Simulation summary

When an In atom (in C2H6In; bonded to 2 C, and to 3 W of the surface) of the adsorbed product of the step InMe3 → InMe2* + Me* on W(110) surface with a 1/2 ML (2×1) oxygen overlayer in threefold sites (surface concentration Γ = 0.88 nm⁻²) is calculated with r2SCAN+rVV10 (remark: the product may have lower forms), the shortest In-C bond distance is 2.17 Å, the longest In–C bond length is 2.18 Å, the minimum adsorbate–substrate bond length d(In–W) is 2.95 Å, the max. In-W bond length (adsorbate-substrate) is 3.15 Å and the vertical position with respect to the top non-H surface atom prior to adsorption is 1.4 Å.